Relaxed structures from a DFT study of the reaction Ni(CH2CHCH2)(Cp)* → Ni(Cp)* + CH2CHCH2* on Ni/Si-terminated NiSi(111) precovered with 5.2 Cl per nm²

They can include metastable forms and reference structures, such as a clean host or a free molecule. Learned potentials proposed many of the starting structures, and made any amorphous part.

A slab (Cl6Ni42Si48), relaxed in rev-vdW-DF2 with the first 51 atoms held:
96
Lattice="12.2077 0 0 -3.6401 9.4845 0 0 0 27.5" pbc="T T F"
Si 10.925 0.632 6
Si 5.643 3.794 6
Si 0.36 6.955 6
Ni 10.224 2.833 6.214
Ni 4.942 5.995 6.214
Ni -0.341 9.156 6.214
Si 5.426 0.475 6.349
Si 0.144 3.637 6.349
Si 7.069 6.798 6.349
Si 1.746 1.488 6.425
Si 8.671 4.65 6.425
Si 3.389 7.811 6.425
Ni 3.874 2.291 6.56
Ni -1.409 5.453 6.56
Ni 5.516 8.614 6.56
Si 8.455 1.331 6.774
Si 3.172 4.492 6.774
Si -2.11 7.654 6.774
Ni 6.365 2.25 7.511
Ni 1.083 5.412 7.511
Ni 8.008 8.573 7.511
Ni -0.119 1.743 7.78
Ni 6.806 4.905 7.78
Ni 1.523 8.066 7.78
Si 9.998 2.662 8.517
Si 4.716 5.824 8.517
Si -0.567 8.985 8.517
Ni 2.372 1.702 8.731
Ni 9.297 4.863 8.731
Ni 4.015 8.025 8.731
Si 6.102 0.357 8.942
Si 4.499 2.505 8.866
Si 0.82 3.518 8.942
Si -0.783 5.667 8.866
Si 7.745 6.68 8.942
Si 6.142 8.828 8.866
Ni 8.229 1.16 9.077
Ni 2.947 4.321 9.077
Ni -2.336 7.483 9.077
Si 0.603 0.2 9.291
Si 7.528 3.361 9.291
Si 2.246 6.522 9.291
Ni 10.721 1.119 10.028
Ni 5.438 4.28 10.028
Ni 0.156 7.441 10.028
Ni 4.236 0.612 10.296
Ni -1.046 3.773 10.296
Ni 5.879 6.934 10.296
Si 2.147 1.531 11.033
Si 9.072 4.692 11.033
Si 3.789 7.854 11.033
Ni 6.737 0.576 11.165
Ni 1.402 3.754 11.233
Ni 8.351 6.895 11.3
Si 8.851 1.382 11.405
Si 3.552 4.496 11.397
Si -0.114 5.559 11.409
Si -1.714 7.666 11.394
Si 6.798 8.717 11.371
Si 5.157 2.37 11.507
Ni 7.296 3.162 11.549
Ni 0.396 0.035 11.607
Ni 2.029 6.375 11.596
Si -0.304 2.228 11.76
Si 6.585 5.374 11.808
Si 1.337 8.584 11.808
Ni 4.466 6.293 12.546
Ni -0.818 9.439 12.585
Ni 9.749 3.073 12.735
Ni 3.227 2.609 12.84
Ni -1.951 5.743 12.84
Ni 4.943 8.944 12.806
Si 6.607 0.409 13.526
Ni 7.401 8.713 13.519
Ni 0.461 5.654 13.594
Ni 5.747 2.568 13.744
Si 8.223 6.501 13.676
Ni -0.307 1.774 13.917
Si 7.834 3.459 13.86
Si 9.664 1.075 14.033
Si 4.21 4.351 13.989
Ni 6.343 5.105 14.03
Si 2.586 6.149 13.97
Ni 1.191 8.21 13.982
Si -2.679 9.106 13.962
Si 4.205 0.935 14.185
Si 1.511 3.619 14.156
Si 5.802 7.291 14.201
Si -1.019 4.041 14.252
Si -0.991 7.367 14.286
Cl 0.674 0.758 15.817
Cl 2.617 7.378 15.782
Cl 9.133 1.026 16.07
Cl 1.986 3.626 16.258
Cl 10.644 4.07 16.257
Cl -1.124 7.376 16.395
